First-principles data

B2GP-PLYP-D3(BJ)//ωB97X-D3(BJ) gives gas-phase electron-impact dissociative ionization of CoCl2(THF) to CoCl(THF)⁺ + Cl, with 2 electrons outgoing (thf: tetrahydrofuran) (remark: not checked against measurements) a minimum energy thermochemically required for the reaction at 0 K of 10.66 eV.

CCSD(T)//ωB97X-D3(BJ) predicts that the gas-phase ion-pair formation e⁻ + ZnCl(NMe2) → ZnCl⁻ + NMe2⁺ (rearranged) + e⁻ (remark: not checked against measurements) has a minimum energy thermochemically required for the reaction at 0 K of 6.67 eV.